PBE gives LaYO3 (P3m1) (+1.5% biaxial strain in the (10-10) plane) a lattice constant c of 6.138 Å, a density of 5.953 g/cm³, a mean distance to the nearest neighbour of 2.328 Å, a shortest distance from La to its first shell of neighbours of 2.347 Å, a longest distance from La to its first shell of neighbours of 2.651 Å and a strain normal to the (10-10) plane of -1.861 %.
LDA gives InGaAl2N4 (I-4) (-2.4% uniaxial strain parallel to [100]) a lattice constant c of 9.064 Å, a density of 5.356 g/cm³, a mean distance to the nearest neighbour of 1.914 Å, a shortest distance from In to its first shell of neighbours of 2.109 Å, a longest distance from In to its first shell of neighbours of 2.109 Å and a mean transverse strain of 0.911 %.
rev-vdW-DF2 predicts that Sn4Ta4C5Ge3 (P3m1) (remark: doubtful) has a lattice constant c of 28.95 Å.
r2SCAN gives HfTiS4 (I-4m2) ((100)-plane biaxial strain: +1.5%) a lattice constant c of 10.91 Å, a density of 4.390 g/cm³, a mean distance to the nearest neighbour of 2.435 Å, a shortest distance from S to its first shell of neighbours of 2.386 Å, a longest distance from S to its first shell of neighbours of 2.531 Å and a strain normal to the (100) plane of -0.674 %.